DFT results

* Al2BP3 (I-4m2), +2.25% [001]/[110] shear strain: DFT-r2SCAN lowest zone-center optical phonon frequency (negative if imaginary) 135.7 cm⁻¹, average lattice thermal conductivity at 300 K 47.92 W/m·K, basal-plane (⊥ c) lattice thermal conductivity at T = 300 K 51.84 W/m·K, Tr(κ_L)/3 at 300 K with zero isotopic mass variance 48.35 W/m·K